Calculations on an In atom (bonded to 6 O; 4.00 Å from the defect) at interstitial H (charge -1; as a hydroxyl; nearest metals In at 2.5 Å, In at 2.6 Å, In at 2.8 Å, In at 3.0 Å and In at 3.3 Å) in non-crystalline In-Ga oxide of metal composition In:Ga = 3:1 with DFT (r2SCAN) (remark: such values missed their lab check, which had only other elements; a learned potential made the glass; it may ionize in a larger cell; metals trap two of the electrons, and in HSE06 such forms are almost never as stable as charge +1) yield a C_Q(¹¹⁵In) of -126 MHz and an asymmetry η$_{Q}$ of the quadrupole coupling tensor of 0.26. With ωB97X-D3(BJ), we obtain for the reactant complex (RC) for the ligand-exchange reaction WCl$_{5}$ + Al(C$_{2}$H$_{5}$)$_{3}$ → W(C$_{2}$H$_{5}$)Cl$_{4}$ + Al(C$_{2}$H$_{5}$)$_{2}$Cl in the gas phase (doublet state) a total spin population on the atoms of the first reactant of 0.98.